First-principles data

| crystal | symmetry | method | computed energy band gap [eV] |
|---|---|---|---|
| Ag₂Pd₂Sr₃Ge₄ | Immm | r2SCAN | 0.00 |